DFT-PBEsol predicts that a two-dimensional (2D) nanosheet of GaS (+0.8% uniaxial strain along the shortest lattice vector) has an electron affinity of 3.75 eV.
MACE-MPA-0 (machine-learned potential) gives BePr3PSe4 [P-43m] (at 2 GPa) a volume of 27.2 Å³/atom.